Calculated properties

Within DFT (PBEsol), tetragonal ordered CdS0.25Se0.5Te0.25 (P-4m2, #115) (under uniaxial strain of +0.5% in the [001] direction) is found to have a mean electron effective mass of 0.05 electron masses.

Within DFT-LDA, monoclinic NbZr5N5 (C2/m, #12) (remark: doubtful: it includes the strain energy of another functional's geometry) is found to have a formation energy of -2.08 eV per atom.